Computed values

When a V_O^× center (next to 1 Mn, 1 Sb and 1 Sn) in orthorhombic Sn2MnSbO8 in Cmmm (24-atom cell, μi = μi(pure element)) is calculated with GGA-PBEsol, the formation energy is 2.95 eV.
When an Al_Pd^× center (8-fold site) in trigonal Al2Pd4Mg3 in P-3m1 (36-atom cell, μi = μi(pure element)) is calculated with TM (remark: doubtful: it includes the strain energy of another functional's geometry), the formation energy is 1.36 eV.
When a C_i^× center in delafossite CoPdO2 (28-atom cell, μi = μi(pure element)) is calculated with GGA-PBEsol, the formation energy is 3.65 eV.
When a neutral Ga interstitial in Ga2AlNP2 in Cm (36-atom cell, from the pure elements) is calculated with SG4 (remark: doubtful: it includes the strain energy of another functional's geometry), the formation energy is 0.92 eV.
We ran r2SCAN+rVV10+SOC on a V_Mo^× center (site 3 of 5) in orthorhombic PtMo12Ge3 in Pmmm (32-atom cell, μi = μi(pure element)) (remark: doubtful: it includes the strain energy of another functional's geometry) and found that its formation energy is 2.81 eV.
When a V_Al^× center (site 1 of 7) in monoclinic Al7P5As2 in Cm (42-atom cell, μi = μi(pure element)) is calculated with r²SCAN, the formation energy is 5.43 eV.
We ran r2SCAN+SOC on a V_As^× center (site 3 of 4) in triclinic Ga2InAs3 in P1 (36-atom cell, μi = μi(pure element)) (remark: doubtful: it includes the strain energy of another functional's geometry) and found that its formation energy is 3.19 eV.
We ran DFT-LDA on a Cd_Pb^× center (site 6 of 6) in monoclinic Cd2Pb6SeTe7 in Pm (32-atom cell, μi = μi(pure element)) (remark: doubtful: it includes the strain energy of another functional's geometry) and found that its formation energy is 0.50 eV.
When a V_F^× center in tetragonal ReRb2FCl5 in I4mm (36-atom cell, μi = μi(pure element)) is calculated with r2SCAN+rVV10 (remark: doubtful: it includes the strain energy of another functional's geometry), the formation energy is 4.67 eV.
When a V_Be^× center in cubic TiBe in Pm-3m (supercell size: 64 atoms, chemical potential limit: Be-rich) is calculated with DFT-LDA (remark: doubtful: it includes the strain energy of another functional's geometry), the formation energy is 1.84 eV.
We ran r2SCAN+SOC on a V_Ru^× center in tetragonal Co2Ru4NbTa in P4/mmm (32-atom cell, μi = μi(pure element)) (remark: doubtful: it includes the strain energy of another functional's geometry) and found that its formation energy is 2.38 eV.
We ran HSE on a V_Pd^× center in tetragonal PdCoSi in P4/nmm (24-atom cell, μi = μi(pure element)) (remark: doubtful: it includes the strain energy of another functional's geometry) and found that its formation energy is 2.56 eV.
When a Hf_Bi^× center in orthorhombic Bi2Ni2HfMg in Fdd2 (24-atom cell, μi = μi(pure element)) is calculated with r²SCAN, the formation energy is 1.73 eV.
We ran r2SCAN+D3(BJ) on a Be_i^× center in monoclinic Zn6BeS4Te3 in Cm (28-atom cell, μi = μi(pure element)) and found that its formation energy is 2.78 eV.
We ran GGA-PBEsol on a V_Pb^× center in cubic PbRhZrLi in F-43m (32-atom cell, μi = μi(pure element)) and found that its formation energy is 4.13 eV.
We ran MS-PBEl on a C_i^× center in tetragonal SnMg4Sb in P4/mmm (48-atom cell, μi = μi(pure element)) (remark: doubtful: it includes the strain energy of another functional's geometry) and found that its formation energy is 0.99 eV.